Simulation summary

- Sn4P3 [R-3m]: r2SCAN Eliashberg coupling constant λ 0.44, Σλ_ν/λ for the three lowest phonon branches (ν = 1–3) 13 %, critical temperature for superconductivity 0.54 K, anisotropic superconducting transition temperature 0.63 K, Tc (McMillan) 0.67 K, T_c^AD 0.68 K